Computed values

| Crystal | Symmetry | Method | Lowest q = 0 optical phonon frequency ν$_{opt}$ (minus sign if imaginary) [cm⁻¹] |
|---|---|---|---|
| tetragonal Nb$_{10}$NiRe | I4/mmm, no. 139 | MACE-MPA-0 (machine-learned potential) | 70.19 |